Simulation summary

compound  space group  system  method  remark  result
amorphous phase of In-Ga-Zn-O with 5:1:6 cation stoichiometry  -  O atom (bonded to 3 In; 2.85 Å from the defect) at an O vacancy holding one H (charge +1; as H on metal; the missing O was bonded to 3 In and 1 Ga; nearest metals Ga at 1.7 Å, In at 2.4 Å, In at 2.4 Å, In at 2.8 Å and Zn at 3.5 Å)  LAK on r2SCAN geometries  such values missed their lab check; a learned potential made the glass  oxygen-17 quadrupolar coupling C_Q 4.72 MHz
solution equilibrium [Pb(C6H5N3)(H2O)4]^2+ + H2O <=> [Pb(C6H4N3)(H2O)5]^+ + H^+ (water as solvent)  -  ligand, in any protonation state: benzotriazole  ωB97M-V/C-PCM//B3LYP-D4 with no outer waters and a literature proton hydration energy  the same calculation in ωB97M-V/SMD missed its lab check  pKa value at 25 °C -0.7
ScF3(100) at its fivefold site  -  ligand transfer F* + Al(CH3)3 → CH3* + AlF(CH3)2, which hands CH3 to a top Sc atom (originally bonded to 5 F; already with 1 CH3 in place of as many F), 1.62 nm² cell  r2SCAN+rVV10  -  bond distance of the new C–Sc bond in the final state 2.38 Å
the gas-phase abstraction Rh(EtCp)(chd) + OH → Rh(cyclo[C(CH2CH2)CHCHCHCH])(chd) + H2O  -  chd: 1,3-cyclohexadiene  ωB97M-V//ωB97X-D3(BJ)  this method missed its lab check on transition metals' reaction enthalpies  ΔH of reaction at 298 K -67.8 kJ mol⁻¹; molar Gibbs energy change on reaction at 100 °C and a pressure of 1 bar -72.8 kJ mol⁻¹; molar Gibbs energy change on reaction at 200 °C and a pressure of 1 bar -74.4 kJ mol⁻¹; molar Gibbs energy change on reaction at 300 °C and a pressure of 1 bar -76.1 kJ mol⁻¹; molar Gibbs energy change on reaction at 400 °C and a pressure of 1 bar -77.9 kJ mol⁻¹
free-standing (111) slab of polar orthorhombic (Pca21) ZrO2 with 6 cation layers  -  polar direction c, 1×2 lateral cell, positive face capped with 2 OH⁻ and negative face with 2 H⁺, 2 Y atoms on the Zr sublattice and 1 vacant O site per 92 Å² cell, dopants confined to the outermost cation layer of the positive-polarity face  r2SCAN+rVV10  this method missed its lab check  yttrium segregation energy with respect to the slab center (negative values favor segregation) -1.457 eV per Y
the first intermediate in the aqueous cleavage of the Si-O bond of Si(CH3)2-O in the ring Si(CH3)2O(SiH2O) (a cluster model of a low-k organosilicate) by HF with H3O⁺  -  3 further explicit waters, etchant at 1 mol/L, its parts already together, associative path; at this point: adduct  B3LYP-D4/C-PCM  -  d(Si–O) for the bond to the leaving group 1.772 Å; length of the new Si-F bond 1.814 Å; angle of the new bond relative to the bond to the leaving group 86 degrees
C on O's site with added H near the interface of amorphous SiO2 on amorphous InGaZnO4  -  1.2 Å into the amorphous SiO2 from interface 1  HISS  one site in one model; a nearby site is lower; a lower state of another sort isn't counted; includes a wider rearrangement of the stack; the passivant doesn't stay bonded at the defect; not checked against measurements  H binding energy at fixed charge state q = +3 (free-atom reference, positive = bound) 4.11 eV
tetragonal HfSiO4 (hafnium silicate)  I4_1/amd, No. 141  N–P complex (N_O–P_Si), charge -1, spin 1/2, about C1 symmetry, nucleus: P with 3 O at 1.55 to 1.58 Å and 1 N at 1.56 Å, part of the defect, 3.65 Å from the atom with the most spin  PBEsol on HSE06 geometries  this charge is never the stable one; not a gapped ground state in this method  N↑ − N↓ in the atom's Voronoi cell 0.015 electrons
a-InZnO (In:Zn = 1:5)  -  Zn atom (bonded to 4 O at 1.94 to 2.01 Å) (the higher in coupling of 2 such), defect-free quenched configuration #6  r2SCAN with semicore states  such values missed their lab check; a learned potential made the glass; the sign means little, as η is near 1  nuclear quadrupole coupling constant C_Q of ⁶⁷Zn 20.2 MHz
a-InZnO (In:Zn = 1:3)  -  In atom (bonded to 5 O at 2.09 to 2.20 Å), defect-free quenched configuration #7  LAK on r2SCAN geometries  such values missed their lab check, which had only other elements; a learned potential made the glass  ¹¹⁵In NQCC (C_Q) -124 MHz
a-GaZnO (Ga:Zn = 1:1)  -  O atom (bonded to 2 Ga and 1 Zn at 1.87 to 2.02 Å), defect-free quenched configuration #6  LAK on r2SCAN geometries  such values missed their lab check; a learned potential made the glass  oxygen-17 quadrupolar coupling C_Q 5.22 MHz
aqueous cleavage of the Si-N bond of Si(OPO(OH)2)(OH)2-NHSiH3 (a cluster model of nitride in phosphoric acid) by HF2⁻ with NH4⁺  -  3 extra explicit H2O, [preassociated etchant] = 1 M, associative mechanism  ωB97M-V/C-PCM//B3LYP-D4  this method missed its lab check; ωB97M-V's Si-N barriers are far below those from measured etch rates  activation free energy at 25 °C (largest rise from the reactants or any earlier minimum) 29.0 kJ mol⁻¹; log10 of the reaction rate per bond in 1/s from the Eyring equation at 25 °C with the preassociated etchant complex at 1 M 7.7
reaction Hf(cyclo[CCHCHCHCH])Cp(NH)Cl* → Hf(cyclo[CCHCHCHCH])Cp(NH)* + Cl* on Hf/N-terminated HfN(100)  -  -  rev-vdW-DF2  this method puts whole depositions too far uphill  reaction energy with each species adsorbed separately -0.43 eV
hydrolytic Si–N scission by the acid H3O⁺(aq) in a Si(NHSiH3)2(OH)-NHSiH3 cluster representing silicon nitride  -  extra explicit waters: 3, etchant: 1 M, mechanism: associative, path: alternative to the lowest found  ωB97M-V/C-PCM//B3LYP-D4  this method missed its lab check; ωB97M-V's Si-N barriers are far below those from measured etch rates  activation free energy at 25 °C (largest rise from the reactants or any earlier minimum) 42.2 kJ mol⁻¹
CH2CF2* on Ir(100)  -  -  optB88-vdW//rev-vdW-DF2  the same calculation in rev-vdW-DF2 missed its lab check  adsorption energy E_ads (negative = bound) -1.65 eV; E_f [CH4(g)/HF(g)/H2(g) reference] 2.02 eV
a-InGaO (In:Ga = 2:1)  -  O atom (bonded to 2 In and 2 Ga; 2.99 Å from the defect) at interstitial H (charge -1; as H on metal; nearest metals Ga at 1.8 Å, In at 1.9 Å, Ga at 2.5 Å, Ga at 2.9 Å and Ga at 3.1 Å)  LAK on r2SCAN geometries  such values missed their lab check; a learned potential made the glass; usually not the lowest form at this charge; the sign means little, as η is near 1  oxygen-17 quadrupolar coupling C_Q -1.27 MHz
hexagonal Ti (titanium)  P6_3/mmc, No. 194  interstitial Ir (Ir_i)  r²SCAN  not checked against measurements  solution energy of Ir relative to bulk Ir 0.11 eV
amorphous In-Ga-Zn oxide (In:Ga:Zn = 1:1:4)  -  Ga atom (bonded to 4 O at 1.82 to 1.88 Å), defect-free, quenched sample 5  r2SCAN with semicore states  such values missed their lab check; a learned potential made the glass  quadrupole interaction constant C_Q of the ⁷¹Ga nucleus 11.2 MHz
initially bare amorphous HfO2, with O replaced by 2 F at 7.5 per nm²  -  recoil ejection of HfF5 from the surface, collective kick of the HfF5 unit (shared ligands in) along the surface normal, outward, 2 Hf–F and 4 F–Hf bonds to the surface, Hf at −1.82 Å relative to the highest atom, 1.19 nm² cell, 0 K  r²SCAN  a learned potential made the glass  mean d_Hf-F to the surface prior to the kick 2.12 Å; mean d_F-Hf to the surface prior to the kick 2.09 Å; average length of the Hf-F bonds within the group before the kick 2.04 Å; summed Bader atomic charges of the moiety before the momentum kick -0.74 e; pre-recoil Bader charge Q_B of the Hf that receives the kick 2.80 e; mean Bader charge ⟨q_F⟩ of its bonding partners before the recoil -0.77 e
H-covered Si(100)-(2×1) at 1 ML (one H per dimer atom)  -  reaction Si-H* + Mn(EtCp)2 → Si-Mn(EtCp)* + EtCpH (ligand exchange on a hydrogen-ended surface), 1.18 nm² simulation cell  rev-vdW-DF2//r2SCAN+rVV10  not checked against measurements; a higher saddle may lie on the way; a spin crossing wasn't calculated; its electronic state is in doubt; the path was followed in a higher electronic state; the saddle covers only a later part of the step; the saddle covers only part of the step  barrier for the back reaction of the adsorbed products 0.49 eV
h-BN  P63/mmc  C on B's site next to C on N's site, at the measured lattice, charge +1, spin 1/2, about C2v symmetry  PBEsol on HSE06 geometries  -  total spin population on the B atoms 0.04 electrons; total spin population on the C atoms 0.42 electrons; total spin population on the N atoms 0.54 electrons
LaCl3 (10-10) surface  -  reaction La(dmae)3* → La vacancy + La(dmae)3(g) (dmae = 2-dimethylaminoethoxide) at a top La atom (originally bonded to 8 Cl), in-plane supercell area: 1.96 nm2  rev-vdW-DF2//r2SCAN+rVV10  not checked against measurements  energy required for desorption of the etch product 4.60 eV
N_O-F complex near the a-HfO2/a-In2O3 interface  -  z = 5.5 Å into amorphous In2O3, with z = 0 at interface 1  HSE06  one site in one model; shallow levels aren't counted; includes a wider rearrangement of the stack; its depth differs with its charge  equilibrium trap charge state with E_F at E_v of a-In2O3 6 e; q(E_F = E_CBM), a-In2O3 4 e
a 4-atom Ag cluster on bare RuAl(110)  -  unreacted with the surface  RPBE  the same calculation in r2SCAN+rVV10 missed its lab check  heaped or upright minus flat-lying energy difference 0.63 eV
hexagonal Al3Ir  P6_3/mmc, No. 194  isolated [2-1-10] wire in vacuum, 0.43 nm in diameter,, 4 atoms per unit cell, composition Al3Ir  PBEsol + non-self-consistent spin-orbit coupling on rescaled r2SCAN geometries  run without spin, though it may be magnetic  density of states at the Fermi level 0.760 states/(eV atom)
monoclinic P21/c HfO2 co-doped with Sr (6.25%) and Ta (12.5%) on the cation sublattice  -  fully relaxed, single Hf26Ta4Sr2O64 SQS  r²SCAN  -  average low-frequency dielectric constant at constant strain 19.3; ε_min^S (static, smallest principal value) 15.4; intermediate principal static κ at fixed strain 20.6; ε_max^S (static, largest principal value) 22.0
gas-phase dissociative ionization e⁻ + Se(OiPr)2 → Se(OiPr)⁺ + OiPr + 2 e⁻  -  -  CCSD(T)//ωB97X-D3(BJ)  not checked against measurements  minimum energy thermochemically required for the reaction at 0 K 11.03 eV
polar orthorhombic (Pca21) HfO2 with La on 12.5% of the cation sites and compensating vacancies on 3.12% of the O sites, with the dopants filling adjacent cation planes in turn, normal to the polar phase's a axis  -  stress-free, Hf28La4O62 cell, uniform polarization reversal with oxygen crossing the cation planes, through Pbcm  PBEsol  not checked against measurements; includes an atom's hop to another site  ferroelectric switching barrier 171.9 meV per formula unit; reaction energy of polarization switching, E_final − E_initial, without dopant rearrangement 0.0 meV per formula unit; switched charge density along c divided by two (P_s) 62.1 μC/cm²
gas-phase dissociation CoCp(NMe3) → CoCp + NMe3  -  -  ωB97M-V//ωB97X-D3(BJ)  not checked against measurements  D_0 1.37 eV
hexagonal lanthanum oxide  P-3m1, No. 164  Si–vacancy complex (Si_La–V_La), charge -1, spin 1/2, about C1 symmetry, nucleus: La with 7 O at 2.26 to 2.93 Å, 2.51 Å from the atom with the most spin  HSE06  this charge is never the stable one; the isotropic part lacks core polarization  ¹³⁹La A-tensor principal component (smallest in magnitude) -11.6 MHz; principal ¹³⁹La hyperfine coupling of second-largest magnitude -16.3 MHz; largest-magnitude principal value of the HFC tensor A(¹³⁹La) -19.9 MHz
rutile germanium dioxide  P4_2/mnm, No. 136  Ga–Ga complex (Ga_Ge–Ga_Ge), charge 0, spin 1, about Cs symmetry, nucleus: O with 2 Ge at 1.86 to 1.87 Å and 1 Ga at 1.94 Å, 2.71 Å from the atom with the most spin, mean of 2 alike  HSE06  -  ¹⁷O principal hyperfine coupling constant (smallest in magnitude) -0.54 MHz; principal component of A(¹⁷O) with the second-largest magnitude 1.43 MHz; largest-magnitude principal value of the ¹⁷O hyperfine tensor -6.61 MHz; core-polarisation term of the isotropic ¹⁷O HFCC 2.39 MHz
aqueous cleavage of the Ga-O bond of Ga(OH)2(H2O)-OSn(OH)3 (a cluster model of an oxide of In, Ga, Zn or Sn, such as IGZO or ITO) by acid hydrolysis with H3O⁺  -  extra explicit H2O: 3, etchant: 1 mol/L, reaction type: hydrolysis  PBE0-D3(BJ)/SMD//B3LYP-D4  this method missed its lab check; a structure keeps a stray imaginary mode; the metal has fewer neighbors than in many solids, so may react far more easily than its film; the metal may hold too few waters; ωB97M-V's barriers on metals are below measured ones; forms with a further bridge, which can be much lower, were left out  activation free energy at 25 °C (largest rise from the reactants or any earlier minimum) 49.6 kJ mol⁻¹; log10 of the per-bond transition state theory rate in s⁻¹ at 25 °C in 1 M etchant 4.1